Calculated properties

* the reaction CHCHCH* → C2H2* + CH* on N/Ti-terminated TiN(100): rev-vdW-DF2 (remark: this method missed its lab check) energy barrier for the surface reaction from the adsorbed initial state 1.73 eV
* SiH2I* -> SiH2* + I* on PtSi(011) with Si termination, in the b < a < c setting: rev-vdW-DF2 (remark: this method missed its lab check) energy barrier for the surface reaction from the adsorbed initial state 0.21 eV
* decomposition of SiCl2SiCl3* into SiCl3* + SiCl2* on the Si-terminated (021) facet of TiSi2 in the C49 structure (cell axes a < c < b): rev-vdW-DF2 (remark: this method missed its lab check) energy barrier for the surface reaction from the adsorbed initial state 0.55 eV
* the reaction Mo((CH3)3CN)(N(CH3)2)* → Mo((CH3)3CN)* + N(CH3)2* on Si-terminated Mo5Si3(110): rev-vdW-DF2 (remark: this method missed its lab check; a ligand is bound by another atom than usual; the barrier may be too low, as DFT didn't follow the whole path) energy barrier for the surface reaction from the adsorbed initial state 0.93 eV